Simulation summary

compound	symmetry	method	result
La2 Mg1 Mn1 Se5	Cmc21, orthorhombic	r2SCAN	⟨q_Bader⟩(La) 1.87 e; ⟨q_Bader⟩(Mg) 1.68 e; ⟨q_Bader⟩(Mn) 1.08 e; ⟨q_Bader⟩(Se) -1.30 e
Eu1 Ge3 Ir1	I4mm, tetragonal	r2SCAN	⟨q_Bader⟩(Eu) 1.41 e; ⟨q_Bader⟩(Ir) -1.22 e; ⟨q_Bader⟩(Ge) -0.06 e